Calculated properties

| Formula | Symmetry | Theory | Formation energy from the elements [eV atom⁻¹] |
|---|---|---|---|
| cubic CoPt$_{3}$Si$_{8}$ (cobalt platinum silicide) | Pm$\bar{3}$m, No. 221 | SOGGA | -0.59 |
| tetragonal CdZn$_{4}$S$_{3}$Se$_{2}$ | I4mm, No. 107 | GGA-PBEsol | -0.50 |
| hexagonal ZrNb$_{2}$N$_{3}$ (zirconium niobium nitride) | P$\bar{6}$m2, No. 187 | r2SCAN+SOC | -1.48 |
| tetragonal Zr$_{3}$AgZn$_{2}$ intermetallic | P4mm, No. 99 | GGA-PBEsol | -0.18 |
| hexagonal Ni$_{3}$GaSi$_{2}$ (nickel gallium silicide) | P6/mmm, No. 191 | DFT-LDA | -0.51 |
| ZrVBi | I4/mmm | r2SCAN+D3(BJ)-ATM | -0.21 |
| tetragonal CaBaF$_{2}$Br$_{2}$ | P4mm, No. 99 | r2SCAN meta-GGA | -3.39 |
| trigonal TaZr$_{2}$Se$_{6}$ (tantalum zirconium selenide) | P$\bar{3}$m1, No. 164 | rVV10 | -1.09 |